* trigonal CoCuIn3 (P3m1, trigonal), (11-20) surface plane, 8.8 Å thick layer: DFT (LDA) E_vac − EF 4.4 eV
* Sr2Si3 (Cmcm): DFT (r2SCAN) density of electronic states g(E) within roughly 0.4 eV on either side of the Fermi level 0.440 states/eV per atom
* GeSi5 (R32), (0001) surface, 12.7 Å film, hydrogen-capped: DFT (LDA) electron affinity (EA) 3.6 eV
* trigonal CdZn2Te3 (P3m1, trigonal), neutral v_Te center (site 2 of 6), 36-atom supercell: DFT (LDA) calculated largest spacing between adjacent energy levels near the Fermi level 0.849 eV, calculated electronic gap between occupied and empty levels 0.849 eV
* CaAl2Te4 (P4/nbm): HSE03 calculated bandgap energy 1.8 eV
* tetragonal Ti2NbAl5 (I4/mmm, tetragonal), (100) surface plane, 3.9 Å thick layer: hybrid DFT (HSE06) density of electronic states g(E) within roughly 0.2 eV on either side of the Fermi level 0.653 states/eV per atom
* monoclinic zirconia, Zn_Zr center, site fraction 1/8: r2SCAN+rVV10 (remark: doubtful: it includes the strain energy of another functional's geometry) substitutional energy 11.0 eV
* orthorhombic LaGaSbBi (C222_1, orthorhombic): hybrid DFT (HSE06) calculated bandgap energy 0.0 eV
* rhombohedral Au5Sn (R32, rhombohedral), In_Sn center, site fraction 1/4: r2SCAN+rVV10 density of electronic states g(E) within roughly 0.4 eV on either side of the Fermi level 0.269 states/eV per atom
* rhombohedral ordered In0.375Ga0.5Al0.125N (R3m, rhombohedral), Pb_In center (site 2 of 3), site fraction 1/9: TM (remark: doubtful) M_tot per cell 0.118 μ_B, max. atomic spin moment ms 0.025 μ_B
* orthorhombic BaMg2S3 (Immm, orthorhombic): optB86b-vdW hole effective mass mh* harmonically averaged over directions 0.514 m₀
* K2AgAuZrTe4 (C222): DFT (PBEsol) heat of formation -0.7 eV per atom
* La6AlBi (P4/mmm), Ga substituting for Al, 1 in 4: r2SCAN+SOC density of electronic states g(E) within roughly 0.4 eV on either side of the Fermi level 1.175 states/eV per atom
* wurtzite gallium arsenide, Ag_Ga center, site fraction 1/18: hybrid DFT (HSE06) calculated largest spacing between adjacent energy levels near the Fermi level 0.945 eV, calculated electronic gap between occupied and empty levels 0.000 eV [measured: undoped GaAs (zincblende, F-43m): band gap = 1.43 eV]
* monoclinic Sr2Zn2As3 (C2/m, monoclinic): SG4 calculated electronic gap between occupied and empty levels 0.000 eV
* Ca3PdGa3Ge2 (P31m), Al substituting for Ge, 1 in 6: hybrid DFT (HSE06) substitutional energy 1.1 eV
* hexagonal Mo3InS3 (P6_3/m, hexagonal): DFT (PBEsol) minimum optical phonon frequency ω_min at the Γ point (imaginary modes negative) 35.71 cm^-1
* MnFeCoNi (I-4m2), (100) surface, 5.2 Å film: hybrid DFT (HSE06) density of electronic states g(E) within roughly 0.2 eV on either side of the Fermi level 0.189 states/eV per atom, spin polarization ratio near the Fermi energy 31.39 %, max. atomic spin moment ms 4.210 μ_B
* orthorhombic Cd2SnO4 (cadmium stannate) (Pbam, orthorhombic), Ge_Cd center, 25% Ge doping: MS1 calculated largest spacing between adjacent energy levels near the Fermi level 0.850 eV, calculated electronic gap between occupied and empty levels 0.850 eV
* orthorhombic Pt5NiAs (Pmmm, orthorhombic), Zn_As center, site fraction 1/4: hybrid DFT (HSE06) density of electronic states g(E) within roughly 0.4 eV on either side of the Fermi level 0.444 states/eV per atom, M_tot per cell 0.000 μ_B, max. atomic spin moment ms 1.617 μ_B
* Y3Sc2In2N7 (R3m), neutral In-on-Sc antisite (site 1 of 2), 42-atom cell: r2SCAN0 calculated largest spacing between adjacent energy levels near the Fermi level 3.256 eV, calculated electronic gap between occupied and empty levels 3.256 eV
* FeCoNi8 (P4/m): hybrid DFT (HSE06) total magnetic moment per atom 1.2 Bohr magnetons per atom
* L12 Pt3Ag (Pm-3m), Er substituting for Ag, 1 in 8: DFT (PBEsol) unit-cell edge length a 3.954 Å, average nearest-neighbor distance at the 12-coordinate dopant site 2.816 Å, relative change in volume per atom 1.141 %
* Li2GeS3 (Imm2): DD-RSH-CAM calculated bandgap energy 3.1 eV